First-principles data

At the r2SCAN level, a substitutional aluminum impurity at the silicon site (Al_Si) in low quartz (SiO2) (charge -1) (remark: such values missed their lab check) shows an initial-state O 1s core-level binding-energy shift relative to the perfect crystal, averaged over 4 atoms 1.7 Å from the defect center of -2.21 eV, an initial-state O 1s core-level binding-energy shift relative to the perfect crystal, averaged over 3 atoms 3.5 Å from the defect center of -0.92 eV, an O 1s binding energy shift from the defect-free crystal in the initial-state approximation, for one atom 3.6 Å from the defect centre (lower value of 2 site types at this distance) of -0.91 eV, an average initial-state O 1s core-level shift (CLS, binding-energy scale) from pristine bulk for 2 atoms in the shell 3.6 Å from the defect center, higher in value of the shell's 2 environments of -0.72 eV and a defect-induced change in the 1s binding energy of one oxygen atom 4.0 Å from the center of the defect (initial-state model, relative to the perfect crystal) of -0.90 eV. At the dielectric-dependent range-separated hybrid r2SCAN level, B substituting for S in free-standing monolayer 2H-MoS2 (remark: such values missed their lab check) shows a (+1/0) donor level above the valence band of 0.21 eV, a donor ionization energy (+1/0) of 2.54 eV, a vacuum-referenced (+1/0) charge transition level of -6.45 eV, an acceptor ionization energy (0/−1) of 1.19 eV, a (0/−1) acceptor level below the conduction band of 1.57 eV and a vacuum-referenced (0/-1) charge transition level of -5.47 eV. At the r2SCAN level, the Σ7 (321)[-111] symmetric tilt grain boundary in fcc Rh shows a shortest Rh–Rh interatomic distance of 2.48 Å. According to r2SCAN, substitutional N at the O site in amorphous InGaZnO4 quenched at 270 K/ps (charge -1, as a nitride ion, with N bonded to Ga at 1.87 Å, Zn at 1.91 Å, Zn at 1.98 Å, In at 2.19 Å) (remark: a learned potential made the glass) has a highest harmonic wavenumber of the defect with the host atoms frozen of 658 1/cm and a net charge on that N (Bader partitioning) of -1.57 e. According to rev-vdW-DF2, the Cu(110) slab with a single Ni-for-Cu substitution at 2.5 Å depth has a height of Ni relative to the top atomic plane of the clean surface of -2.47 Å, a distance of Ni from the ideal lattice position of 0.00 Å, a minimum Ni–Cu interatomic distance of 2.45 Å, a Bader charge on Ni of -0.07 e and a maximum host-atom displacement of 0.02 Å. At the RPBE-D3(0) on r2SCAN+rVV10 geometries level, a single He atom on freestanding graphene with one C monovacancy (in its physisorption well) shows a net spin magnetic moment μs of 1.96 μ_B. At the PBE0-D3(BJ)//ωB97X-D3(BJ) level, the gas-phase electron-impact dissociative ionization Ge(CF3) + e⁻ → Ge⁺ + CF3 + 2e⁻ (remark: not checked against measurements) shows a 0 K thermochemical threshold energy of 10.30 eV. According to r2SCAN, Ru in P6_3/mmc (in hydrostatic tension) (remark: not checked against measurements; approximate; only a few wavevectors were tested) has a critical true stress σc (phonon instability occurs first) of 44.3 GPa and a mean engineering linear strain εc at which the lattice first becomes unstable of 8.1 %.